Computed values

Compound, System, Theory, Remark, "E(+4/+3) − E_V, with E_V of amorphous InGaZnO4 [eV]", "E(+4/+2) − E_V, with E_V of amorphous InGaZnO4 [eV]"
oxygen vacancy with adjacent nitrogen substitution (2 N for 2 O) close to the interface of amorphous SiO2 on amorphous InGaZnO4 (model 2), 6.6 Å into the amorphous InGaZnO4 from interface 1, DFT-r2SCAN, one site in one model; the glass itself may hold the carrier; the defect moves or rebonds away from this site; includes a wider rearrangement of the stack; an unsure charge correction; the same calculation in HSE06 missed its lab check, 1.21, 1.16